Calculated properties

Crystal & Symmetry & Case & Functional & Result \\
\hline
Si (silicon) & Fd-3m & ordered Ge-for-Si substitution (1 per 8 Si sites), electrically neutral P-43m cell of Si7Ge, tensile test along [111], fully relaxed apart from the imposed strain & r²SCAN & transverse strain perpendicular to the loading direction and to [1-10] at 15% tensile strain -1.4 %; transverse strain perpendicular to the loading direction and to [1-10] at 17.5% tensile strain -1.5 %; transverse strain perpendicular to the loading direction and to [1-10] at 18.8% tensile strain -1.6 %; transverse strain perpendicular to the loading direction and to [1-10] at 20% tensile strain -1.7 %; transverse strain perpendicular to the loading direction and to [1-10] at 21.2% tensile strain -1.6 %; transverse strain perpendicular to the loading direction and to [1-10] at 22.5% tensile strain -1.7 % \\
GaAs (gallium arsenide) & F-43m & ordered Si-for-Ga substitution (1 per 8 Ga sites), electrically neutral F-43m cell of Ga7SiAs8, tensile test along [111], fully relaxed apart from the imposed strain & r²SCAN & transverse strain perpendicular to the loading direction and to [1-10] at 15% tensile strain -2.1 %; transverse strain perpendicular to the loading direction and to [1-10] at 17.5% tensile strain -2.2 %; transverse strain perpendicular to the loading direction and to [1-10] at 18.8% tensile strain -2.2 %; transverse strain perpendicular to the loading direction and to [1-10] at 20% tensile strain -2.2 % \\
AlN (aluminum nitride) & P6_3mc & ordered Y-for-Al substitution (1 per 4 Al sites), WZ structure, P3m1 Al3YN4 cell, charge state q = 0, Y substituted on whole (0001) planes, tension ∥ [0001], other σij = 0 & r²SCAN & lateral strain in the [2-1-10] direction at 15% elongation -1.9 %; lateral strain in the [2-1-10] direction at 16.2% elongation -1.9 %; lateral strain in the [2-1-10] direction at 17.5% elongation -1.6 % \\
InP (indium phosphide) & F-43m & under uniaxial tension along [111], all other stress components relaxed & r²SCAN & transverse strain perpendicular to the loading direction and to [1-10] at 15% tensile strain -2.0 %; transverse strain perpendicular to the loading direction and to [1-10] at 16.4% tensile strain -2.0 %; transverse strain perpendicular to the loading direction and to [1-10] at 17.5% tensile strain -2.0 %; transverse strain perpendicular to the loading direction and to [1-10] at 18.8% tensile strain -1.9 %; transverse strain perpendicular to the loading direction and to [1-10] at 20% tensile strain -1.8 % \\